Computed values

The reaction OH* + MeOH → OMe* + H2O (surface group's replacement) on amorphous InGaZnO4 with 6.9 × 10¹⁴ OH groups/cm² (simulation box cross-sectional area: 1.16 nm2) was studied in HSE06-D3(BJ)//r2SCAN+rVV10 (remark: one patch of a glass that a learned potential made), where its lowest unoccupied level of the slab (after the step, with any gaseous product gone, relative to vacuum) equals -3.63 eV. a free-standing (001) film of 6 cation layers cut from antipolar orthorhombic (Pbca) ZrO2 (indexed on a 10.1 × 5.3 × 5.1 Å cell, bare, doped with 2 Al for Zr and 1 O vacancy per 53 Å² cell, dopants in the second cation layer) was studied in one-shot HSE06 on r2SCAN+rVV10 orbitals and geometries (remark: not checked against measurements; includes a lasting rearrangement of the host), where its solution energy (taking up corundum and giving off monoclinic ZrO2) equals 0.368 eV per Al. Within RPBE//r2SCAN+rVV10, the reaction Mg(C5H5)2(g) + NH2* → NH(MgC5H5)* + C5H6(g) (exchange with a surface group; the two bonds swap partners) at a surface Ga atom on In0.25Ga0.75N (10-10) surface, otherwise clean (neighbouring N capped by H, 1.39 nm² simulation cell) (remark: not checked against measurements; a higher saddle may lie on the way; a lower path may exist; crowded by its periodic images; one random arrangement of the alloy; the saddle covers only a later part of the step; the saddle covers only part of the step) is found to have a reverse barrier (from the adsorbed products) of 0.44 eV. the (11-20) face of 4H-SiC, initially bare, after adsorbing 11.2 HCl per square nanometre (periodic surface cell, 1.07 nm² in area) was studied in r2SCAN+rVV10 (remark: a rebuilt layer, which a real surface needn't reach; this method missed its lab check on level shifts), where its shift of the vacuum level from the unmodified surface (against the potential deep in the slab) equals 0.82 eV. A surface O atom (bonded to 3 Hf, and to W of the adsorbate; 1.3 Å below the adsorbate-free surface's top heavy atom) beside the adsorbed product of the step O-H* + W(NtBu)2(NMe2)2 → O-W(NtBu)2(NMe2)* + HNMe2 on surface-hydroxylated m-HfO2(-111) (2.3 OH_t and 2.3 OH_br per nm²) (surface coverage 0.76 nm⁻²) was studied in PBEsol ΔSCF on r2SCAN+rVV10 geometries (remark: its lab check passed, but had no case like this; the product may have lower forms), where its core-level O 1s binding energy (from the vacuum level of the adsorbate-free surface, calibrated to one measured line) equals 535.26 eV and its core-level O 1s binding-energy shift (relative to the substrate's own line) equals -0.09 eV. Within a collision-limit estimate on r2SCAN-D4//PBE0-D3(BJ), the gas-phase reaction [Cd(OMe)2]2 → 2 Cd(OMe)2 (remark: not checked against measurements) is found to have a log10 of an upper bound on the high-pressure rate constant in s⁻¹ (200 °C) of 2.5. A Ga atom (bonded to 4 O; 2.67 Å from the defect) at interstitial H (charge +1; as a hydroxyl; nearest metals Zn at 2.4 Å, Ga at 2.4 Å, Ga at 2.5 Å, Zn at 2.6 Å and Ga at 2.7 Å) in amorphous oxide of Ga and Zn in the atomic ratio 2:1 was studied in HSE06 on r2SCAN geometries (remark: such values missed their lab check; a learned potential made the glass; the sign means little, as η is near 1), where its quadrupole coupling C_Q of ⁷¹Ga equals -11.2 MHz. Interstitial F in B-Nb2O5 in C2/c was studied in r²SCAN (remark: the spin is unsure; a lower state may be missing), where its unpaired electrons (charge -1) equals 0.0.